compound; space group; theory; DOS within ~0.2 eV of E_F [states/eV per atom]
C3OTi4; R-3m; PBEsol; 0.384